DFT results

Q: What does ωB97M-V/SMD//B3LYP-D4 give for the third transition state in the aqueous cleavage of the Ge-Ge bond of GeH2F-GeH3 (a cluster model of germanium) by OH⁻ (3 further explicit waters, etchant at 1 mol/L, associative path; at this point: H transfer)?
A: The intrinsic atomic orbital charge on the central Ge is 1.21 e and the intrinsic atomic orbital charge on the leaving Ge is -0.09 e.